First-principles data

Crystal  Space group  System  Theory  Closest C-Si contact [Å]  off-centre shift of carbon relative to its lattice site [Å]
nickel monosilicide (NiSi)  Pnma, No. 62  Ge_Si–C_Ni pair with C off-center, MnP-type structure, 96-site supercell, pair separation 3.04 Å, lattice-site separation 2.39 Å, no shared host neighbors, C coordinated by 4 Si and 1 Ni  r²SCAN  1.89  0.91